Compound; Space group; Case; Theory; Remark; Result
Ca2Rh3As; #166; biaxially strained by +0.5% in the (0001) plane; TPSS; -; N(E) within ~0.2 eV of E_F 0.529 states/eV per atom
InGaS2; #140; -; SCAN+rVV10; doubtful: it includes the strain energy of another functional's geometry; formation enthalpy -0.7 eV atom⁻¹
In2MnZnF6; #225; biaxially strained by -2% in the (110) plane; MACE-MPA-0 (machine-learned potential); -; average volume per atom 15 A^3/atom
Cs2RuZnC6N6; Fm-3m; -; LDA; -; conduction-band effective mass 0.57 mₑ
HgSn2ZnTe4; #12; -; PBEsol; without LO-TO splitting; highest phonon wavenumber at q = 0 (without LO–TO splitting) 134 cm-1
Ca4N2ClI; #187; at 4 GPa; HSE06; -; average volume per atom 20 A^3/atom
BAl4Sb5; #8; -; AM05; -; average volume per atom 27 A^3/atom
Pb4MgSe2Te3; #160; -; MACE-MPA-0 (machine-learned potential); -; "C44 28.77 GPa; Poisson's ratio from the Hill-averaged bulk and shear moduli 0.295; longitudinal wave velocity of the polycrystalline aggregate 3.023 km/s; transverse wave speed c_T in a polycrystalline solid 1.630 km/s; θ_D from elastic constants 171.6 K"